{"compound": "Li4RhH4", "space_group": "I4/m", "system": "(001) surface, 6.1 Å film", "method": "DFT (PBEsol)", "work function Φ [eV]": 3.2}
{"compound": "BaSnS2", "system": "(010) film, about 12 Å thick, with Sr for the outermost Ba", "method": "HSE06@PBE", "ionisation energy [eV]": 4.4}
{"compound": "HfSeTe", "space_group": "P3m1", "method": "vdW-DF-cx", "average DOS within approximately ±0.2 eV of the Fermi level [states/eV per atom]": 0.200, "mean Fermi speed [10⁵ m/s]": 4.108}
{"compound": "Li4Pt3Pd3B2", "space_group": "P21", "system": "neutral Li-on-Pt antisite (site 1 of 3), 24-atom cell", "method": "DFT (PBEsol)", "average DOS within approximately ±0.4 eV of the Fermi level [states/eV per atom]": 0.293}
{"compound": "MnBi (manganese bismuth)", "space_group": "P63/mmc", "system": "(10-10) facet, film thickness 14.9 Å", "method": "DFT (PBE)", "work function Φ [eV]": 4.3}
{"compound": "Al2 N1 P1", "space_group": "R-3m", "system": "(11-20) facet, film thickness 6.3 Å", "method": "PBE+D3(BJ)", "remark": "doubtful", "work function Φ [eV]": 4.3}
{"compound": "ordered Zn0.5Cd0.5S", "space_group": "P-4m2", "method": "Stillinger-Weber (force field)", "volume [A^3/atom]": 22}
{"compound": "Hg1 Mg3 S4 Se2 Zn2", "space_group": "Cm", "method": "PET-OMAD-S (machine-learned potential)", "shear sound speed (polycrystalline) [km/s]": 1.704, "Debye temperature (elastic) [K]": 202.4}